Calculated properties

HSE06 ΔSCF on r2SCAN+rVV10 geometries predicts that a C atom (in C2H5Zn; bonded to 3 H and C) of the adsorbed product of the step O-H* + ZnEt2 → O-ZnEt* + C2H6 on a-HfO₂ (6.7 OH/nm²) (θ = 0.84 nm⁻²) (remark: its lab check passed, but had no case like this; one small patch, and a learned potential made the glass; the product may have lower forms) has a binding energy Eb of the carbon 1s level with respect to the vacuum level of the surface without adsorbates (calibrated to one measured line) of 289.07 eV.
HSE06 predicts that the H-decorated V_O near the interface between the (100) face of orthorhombic Hf₀.₅Zr₀.₅O₂ and amorphous SiO₂ (located 0.7 Å inside the orthorhombic Hf₀.₅Zr₀.₅O₂ layer from interface 1) (remark: one site in one model; the defect moves or rebonds away from this site; the passivant doesn't stay bonded at the defect; includes a wider rearrangement of the stack; its depth differs with its charge; not checked against measurements) has a binding energy (positive if bound) relative to a free H atom (Fermi level at mid-gap of orthorhombic Hf0.5Zr0.5O2) of 2.87 eV.
r2SCAN+rVV10 gives the etch step (*Ge)(*GeH)GeI2 + HI(g) → (*Ge)GeI3 + *GeH2 (HI breaking the Ge-Ge chain bond; once the site has reacted with 1 HI) on slab of Ge(110) whose top-layer atoms are each capped with one H (simulation box with 1.36 nm² in-plane area) (remark: other bonds change too) a ZPE correction to the reaction energy (separated reactants → product) of 0.06 eV.
HSE06 predicts that a carbon–platinum defect pair (Cᵢ–Pt_Si) in diamond cubic silicon (No. 227) (N↑ − N↓ equivalent to 0 μB at q = 0 and 1 μB at q = -1, higher-lying local minimum at q = 0) (remark: the same atoms are lower as another defect) has a configuration coordinate displacement ΔQ for the 0/-1 transition of 3.71 amu^½ Å and a max. atomic displacement, 0/-1 of 0.23 Å.
binary-encounter-Bethe (BEB) theory on Hartree-Fock orbitals with an ωB97M-V threshold gives gaseous Si(OH)(OEt)2 (name: diethoxo(hydroxo)silicon) (remark: this method missed its lab check) a peak total electron-impact ionisation cross-section of 17.6 Å².
r²SCAN predicts that a Mo atom (bonded to 10 Mo at 2.58 to 3.23 Å and 1 Ti at 3.02 Å; bonded to the added Ti; in the electrode's outer plane) at Ti on Al's site (2.3 Å into the amorphous Al2O3 from the electrode's outer plane) in a stack of a-Al₂O₃ between two Mo(110) contacts (6.2 extra O/nm²) (remark: one small model of the interface; the stack has a lower, rebuilt form; includes a wider rearrangement of the stack; atoms move off their sites) has a Bader charge on Mo in the ground state of -0.07 e.
r2SCAN+rVV10 predicts that HfO₂:Tb (Pca2₁, 6.25% cation-site substitution, 1.56% of O sites vacant for charge balance) (unstressed, a single quasi-random Hf₃₀Tb₂O₆₃ supercell, uniform P reversal in which polar and spacer layers trade places) has an average displacement of the anions with respect to the cations of 0.540 Å and an average dynamical charge per anion along the switching path of -1.94 e.
harmonic transition-state theory on RPBE//rev-vdW-DF2 gives Ir(CH₂CHCH₂)(CO)₃* → Ir(CH₂CHCH)(CO)₃* + H* on Ir(111) already carrying 3.1 × 10¹⁴ CH₂CHCH₂/cm² (slab area 1.61 × 10⁻¹⁴ cm² per cell) (remark: a bond is so stretched that an adsorbate may be little more than its pieces; a ligand is bound by another atom than usual; the barrier may be far too high, as the path may not begin at the reactant's lowest pose; may be too fast, as any rise to the separated fragments isn't counted; the reactant is unbound in this method, so this means little) a decadic logarithm of the forward rate coefficient in s⁻¹ at 200 °C of 4.6, a decadic logarithm of the forward rate coefficient in s⁻¹ at 300 °C of 6.2 and a decadic logarithm of the forward rate coefficient in s⁻¹ at 400 °C of 7.3.
r2SCAN on HSE06 geometries predicts that C on Si's site next to Mg on Si's site in β-Si3N4 (P63/m) (charge -1, spin 1/2, about C1 symmetry, nucleus: Si with 4 N at 1.70 to 1.75 Å, 1.7 Å from the atom with the most spin) (remark: the isotropic part lacks core polarization) has an isotropic hyperfine constant a(²⁹Si) of 26.7 MHz and an anisotropic HF interaction constant b for ²⁹Si (defined by A∥ = a + 2b) of -0.98 MHz.
r²SCAN predicts that O at the bcc W Σ13 (510)[001] symmetric tilt boundary (preferred interstitial site, areal solute density 1/0.77 nm⁻²) (remark: this method missed its lab check) has a solute segregation energy, referenced to an interstitial site in bulk W (negative values favour segregation) of -3.44 eV.
RPBE at r2SCAN's lattice gives a nitrogen–aluminum defect pair (NO–AlHf) in HfZrO₄ (HZO) (No. 7) (polar orthorhombic phase, Hf and Zr in alternate (001) planes, charge +3, at a 3-fold site of O, C1 symmetry, local vibrational mode: the highest of 2) (remark: its lab check passed, but had no case like this) a vibrational frequency in the harmonic approximation of 1122 cm-1.
rev-vdW-DF2 predicts that RuOF₄(ads) → RuF₄(ads) + O(ads) on Ru(0001) at a Zn precoverage of 15.7 nm⁻² (slab area 1.02 × 10⁻¹⁴ cm² per cell) (remark: this method missed its lab check on clean surfaces' barriers; an adsorbed state may be short-lived; the barrier may be far too high, as the path may not begin at the reactant's lowest pose) has a reaction barrier measured from the adsorbed reactant of 0.44 eV.
HSE06 ΔSCF on r2SCAN+rVV10 geometries gives a C atom (in C6H18N3Zr; bonded to 3 H and N; one of 6 alike) of the adsorbed product of the step Si-H* + Zr(NMe2)4 → Si-Zr(NMe2)3* + HNMe2 on Si0.5Ge0.5(100)-(2×1), with one H on each dimer atom (coverage 0.82 per nm²) (remark: not checked against measurements; one random arrangement of the alloy; the product may have lower forms) a core-electron binding-energy shift, C 1s, relative to C bonded to 3 H and N in Zr(NMe2)4 gas, averaged over 8 such sites of -0.03 eV.
r2SCAN+rVV10 with PBEsol's Born charges and ε∞ gives perovskite SrZrO3 with 1 Sr vacancy and 1 O vacancy in 8 formula units (lowest arrangement found, stress-free, space group Pm, pseudocubic axes a ≤ b ≤ c, single domain at 0 K and fixed strain) (remark: this method missed its lab check) a minimum eigenvalue of the total (electronic + ionic) dielectric tensor of 25.5, a middle eigenvalue of the static dielectric tensor of 30.5 and a maximum static dielectric eigenvalue ε_max of 31.7.
r²SCAN gives a substitutional selenium dopant (SeC) in cubic diamond (carbon) (net magnetization 1 μB (q = +1), 0 μB (q = 0)) a configuration coordinate displacement ΔQ for the +1/0 transition of 1.08 amu^½ Å and a max. atomic displacement, +1/0 of 0.10 Å.
RPBE//rev-vdW-DF2 gives SiF₄(ads) → SiF₃(ads) + F(ads) on C54-TiSi₂(131) (Si/Ti termination, a < b < c) (remark: not checked against measurements) a reaction energy with each species adsorbed separately of -1.21 eV.
r2SCAN with half a core hole predicts that the mean spectrum of 56 random O atoms in amorphous 10:1:1 indium-gallium-zinc oxide (without defects, with a broadening of 1 eV, energy calibration based on the measured peak position of ZnO) (remark: not checked against measurements; a learned potential made the glass) has a σ_peak (O K-edge absorption, 1st of 2 peaks) of 0.98 Mb and an O K-edge XAS peak cross-section (peak 2 of 2) of 0.86 Mb.
RPBE//rev-vdW-DF2 predicts that CCHCHCHCCHCHC adsorbed on the Pt(111) surface (remark: the same calculation in rev-vdW-DF2 missed its lab check) has an E_f (vs. CH₄(g), H₂(g)) of 11.35 eV.
r2SCAN ΔSCF on r2SCAN+rVV10 geometries predicts that a Cl atom (bonded to 4 Cu of the surface) of reacted Si2Cl6 (split into Cl5Si2 (on Cu) and Cl (on Cu)) on Cu(100) (clean surface) (θ = 0.99 nm⁻²) (remark: not checked against measurements; other products may be lower) has a ΔBE(Cl 2p3/2) vs. Cl bonded to Si in Si₂Cl₆(g) (adsorbate-free surface work function Φ added) of -3.19 eV, a Cl 2p3/2 BE shift, initial-state part (adsorbate-free surface WF added, reference: Cl bonded to Si in gas-phase Si₂Cl₆) of -0.17 eV and a Cl 2p3/2 BE shift due to final-state effects, referenced to Cl bound to Si in Si₂Cl₆ vapor (WF of the adsorbate-free surface added to the BE) of -3.02 eV.
HSE06 gives interstitial hydrogen close to the interface between pseudomorphic Al₀.₂₅Ga₀.₇₅As and GaAs(001) (5.7 Å into GaAs from interface 1, bonded to 1 As + 1 Ga at charge +1 and to 1 Ga at charge -1) (remark: one site in one model; a metastable level; this method missed its lab check) a vertical charge transition level above the GaAs VBM (charge +1 → 0) of 1.48 eV, a reorganisation energy released in charge state 0 after vertical charge transition from +1 of 0.24 eV, a vertical charge transition level above the GaAs VBM (charge 0 → +1) of 0.88 eV, a reorganisation energy released in charge state +1 after vertical charge transition from 0 of 0.36 eV and a configuration coordinate displacement ΔQ for the +1/0 transition of 2.9 amu^½ Å.
LAK on r2SCAN+rVV10 geometries predicts that 2H-WS2 (P63/mmc) with Sb on 1% of the S sites (3.7×10²⁰ cm⁻³) (bulk layered crystal, periodic array of neutral dopants, at the undoped r2SCAN+rVV10 lattice, no spin-orbit coupling) (remark: not checked against measurements) has a folding-corrected band slope dE/dk at the Fermi surface relative to the undoped band's of 0.93, a fraction of spectral weight remaining in the unfolded band at the Fermi surface (FS) of 89 %, a site-projected band weight on Sb (Fermi surface) of 3.6 % and a projection of the pristine host band onto the atom the dopant replaces, at the Fermi surface of 0.3 %.
PBEsol on rescaled r2SCAN geometries predicts that Brᵢ migration in Mo₃Si (trimolybdenum silicide) (No. 223) (remark: not checked against measurements; the small cell strains the interstitial, raising its energy; the small cell strains the saddle, raising its energy) has a classical energy barrier to three-dimensional migration (no ZPE) of 0.11 eV and an energy barrier to diffusion in 3D with zero-point vibrational energy from r2SCAN of 0.10 eV.
r2SCAN molecular dynamics predicts that one impact of a neutral 25 eV Ar atom on reconstructed a-SiO₂ surface with F (incident along the normal, aimed at a point 0.1 Å from the highest atom, which is F, on a line that passes 0.10 Å from F 0.8 Å above the top and 1.02 Å from Si 0.4 Å below the top, slab at 0 K, depths below the host's highest atom, negative above it) (remark: the total energy wasn't well conserved; one trajectory, not a mean; a learned potential made the glass) has a potential energy gain after 1.2 fs of 0.00 eV, a potential energy gain after 7.1 fs of 0.15 eV, a potential energy gain after 13.1 fs of 2.13 eV, a potential energy gain after 20 fs of 10.17 eV, a potential energy gain after 41.5 fs of 7.14 eV and a potential energy gain after 74.8 fs of 10.25 eV.
r2SCAN+rVV10//rev-vdW-DF2 gives the surface reaction N₂H₄(ads) → 2 NH₂(ads) on Rh(111) with 1.3 preadsorbed Cp ligands per nm² (1.57 nm² of surface per periodic cell) (remark: not checked against measurements; the slab's lower magnetic state isn't used) a reaction energy with each species adsorbed separately of -1.54 eV.